| crystal | space group | method | formation energy per atom [eV/atom] |
|---|---|---|---|
| Y3Al3In2N8 | P2/m | PET-OMAD-S+D3(BJ) (machine-learned potential) | -1.09 |
| Ba2HfNbSe6 | P4/mmm | r2SCAN | -1.63 |